{"formula": "AlIn₅As₄P₂", "sg": "Pmm2, No. 25", "xc": "WC", "remark": "doubtful: it includes the strain energy of another functional's geometry", "ΔH_mix relative to In₅AlP₆ (Pmm2) and In₅AlAs₆ (Pmm2) [meV atom⁻¹]": 4.711}